According to the Wannier-Mott model (on r2SCAN's masses and permittivity), orthorhombic Zn2AsN3 in Imm2 (remark: by the Wannier-Mott model) has a theoretical binding energy of the exciton that the optical gap counts of 0.04 eV.

At the r2SCAN level, orthorhombic CsFe2Te2 in Cmmm (remark: the magnetic order is undecided) shows a largest atomic moment of 3.11 μB and a magnetisation of 0.00 T.

At the r2SCAN level, hexagonal Nb2Mn3Ni in P63/mmc shows a volume of 14.2 Å³/atom.

According to r2SCAN, rhombohedral K3TaSeS3 in R3c has an electronic permittivity of 3.67.

According to r2SCAN+rVV10, the (20-25) rhombohedral lithium metavanadate surface in R-3 has a surface energy of 0.72 J/m2.

In experiments on B2O3 (amorphous), the optical gap is 7.2 eV (UV absorption edge). At the HSE06 level, orthorhombic diboron trioxide in Cmcm shows a theoretical band gap of 7.33 eV.

In experiments on MgPdF6 (R-3), the density is 4.21 g/cm³ (LiSbF6 type, X-ray). According to r2SCAN, rhombohedral MgPdF6 in R-3 has a density of 4.26 g/cm³, an energy above competing phases of -68 meV/atom and a cohesive energy of 3.73 eV/atom.

According to r2SCAN with independent particles and HSE06's gap, where absorption reaches 1 per μm, Cs3MgTiBr9 in P6322 has a photon energy at which absorption reaches 1 per μm of 2.96 eV.

At the r2SCAN, with independent particles level, tetragonal CrMn4Cu2Al5Si6 in P4mm (gap: HSE06, wavelength: 365, period: 100, width: 27, height: 150) shows a film's refractive index n at 365 nm of 3.93 and a film's extinction coefficient k at 365 nm of 2.40.

At the r2SCAN+rVV10 level, orthorhombic thionyl difluoride in Pmn21 shows a formation energy of -1.65 eV/atom.

At the Ziman's formula (on r2SCAN's electron-phonon coupling, with PBEsol's spin-orbit correction) level, orthorhombic HfZrAl5Si in Imm2 shows a rise of the phonon-limited resistivity with temperature at 300 K in r2SCAN, with any correction for spin-orbit coupling of 0.394 % per K.

At the r2SCAN+rVV10 level, monoclinic HfTeS in P2/m shows a volume of 27.0 Å³/atom.

At the r2SCAN level, triclinic NaLaSn2(P2S6)2 in P1 shows a density of 3.19 g/cm³, an energy above competing phases of 0 meV/atom and a cohesive energy of 3.80 eV/atom.

According to r2SCAN, rhombohedral MgTiVB2N2 in R3m (remark: the magnetic order is undecided) has a magnetic moment of 0.00 μB/atom.

At the r2SCAN+rVV10 level, rhombohedral stannic sulfide in R-3m shows a free path beyond which half of the heat is carried at 300 K by the Boltzmann equation in r2SCAN of 46.7 nm, a mean lattice thermal conductivity with one isotope of each element at 300 K by the Boltzmann equation in r2SCAN of 10.44 W/(m K) and a share of the heat-carrying phonons' scattering that is by four-phonon collisions at 300 K by the Boltzmann equation in r2SCAN of 4.0 %.

According to r2SCAN, the (001) surface of Ca2ZnAs2 in Pm has a surface energy of 0.77 J/m2.

At the r2SCAN level, rhombohedral Cu3Co3S8 in R-3m shows a bulk modulus of 115 GPa.

According to r2SCAN+rVV10, triclinic As4Te3S3 in P1 has a magnetic moment of 0.00 μB/atom.

At the HSE06 level, orthorhombic gallium antimonate in Cmmm shows a theoretical band gap of 3.05 eV.

At the r2SCAN+U level, Ge2V2O7 in C2/c shows a bulk modulus of 100 GPa.

According to r2SCAN, orthorhombic Be3Sn2P4Se in P222 has an electronic permittivity by r2SCAN of 8.82.

At the r2SCAN level, orthorhombic Zn3Ta2Se3 in Pmc21 shows a magnetic moment of 0.00 μB/atom.

According to r2SCAN, monoclinic Sc2Ti4O11 in Cc has a theoretical band gap of 3.20 eV.

According to r2SCAN, the (101) surface of CeV4O12 in P4/nbm (remark: perhaps lowered by a distortion) has a surface energy of 0.41 J/m2.